DFT results

monoclinic tantalum oxide (Ta2O5) (space group Cm) (+1.5% shear strain between [100] and [010]) was studied in DFT-PBEsol, where its harmonic mean of the directional hole effective masses equals 2.278 m0, its energy difference ΔE with respect to the unstrained lattice equals 0.684 meV atom⁻¹ and its shear stress equals 1.083 GPa. Within DFT-HSE06, rhombohedral aluminum oxide (Al2O3) (space group R-3) (-4.5% biaxial strain in the (0001) plane, other dimensions held) is found to have a calculated direct gap Eg,dir of 8.591 eV. In the lab, unstrained Al2O3 (α (corundum), R-3c) shows a band gap of 9.0 eV (approximate value). NiO (space group P42/mmc) (-2% uniaxial strain along [100]) was studied in DFT-PBE, where its energy difference ΔE with respect to the unstrained lattice equals 2.791 meV atom⁻¹ and its uniaxial stress (+ tensile, − compressive) equals -4.449 GPa. NiTi2P2O10 (space group P21/c) was studied in PBE+U, where its cell volume per atom equals 11.9 Å^3/atom. Within MACE-MPA-0 (machine-learned potential), orthorhombic Hf2SiN4 (space group Imma) is found to have a Hill shear modulus of 94.49 GPa, a Young's modulus E in the Hill approximation of 246.0 GPa, a Hill-averaged Poisson ratio of 0.302, a speed of sound (longitudinal, polycrystalline) of 6.087 km/s, a transverse sound velocity vt of the polycrystalline aggregate of 3.243 km/s and a Debye temperature from elastic constants of 475.9 K. Within DFT-PBE, Li2MgCd (space group Fm-3m) is found to have a cell volume per atom of 18.7 Å^3/atom. L12 Ni3Si (on the lattice of Ni3Ge) was studied in DFT-PBE, where its lowest zone-centre optic mode frequency (negative when imaginary) equals 166.2 cm^-1. monoclinic potassium manganese oxide (KMn4O8) (space group C2/m) was studied in PBE+U, where its magnetic moment equals 1.00 μB per atom.